We ran r2SCAN meta-GGA on Sr2Ir7In12 [P-6] and found that its formation energy is -0.33 eV per atom.
When PuV3O9 [C2/c] is calculated with r²SCAN+U, the formation energy is -2.61 eV per atom.
We ran r²SCAN+rVV10 on PuTlSe2 [P6_3/mmc, No. 194] and found that its formation energy is -1.39 eV per atom.
We ran r2SCAN meta-GGA on La5In4Ge [P4/mmm] and found that its formation energy is -0.68 eV per atom.
We ran r2SCAN meta-GGA on NpLa2Li3S6 [C2/m, No. 12] and found that its formation energy is -2.02 eV per atom.
When Sn2MnBaBr8 [P-1, No. 2] is calculated with r²SCAN+U+rVV10, the formation energy is -1.31 eV per atom.
When InYPbBr6 [P-31c, No. 163] is calculated with r²SCAN+rVV10, the formation energy is -1.44 eV per atom.
We ran r²SCAN+U+rVV10 on Mn2TlCs3Br9 [P-3m1, No. 164] and found that its formation energy is -1.49 eV per atom.